Task: estimate the MACE-MPA-0+D3(BJ) (machine-learned potential) result for SnSi7C8 (P3m1).
Answer: lowest optical phonon frequency at Γ (imaginary shown as negative) 73.75 cm⁻¹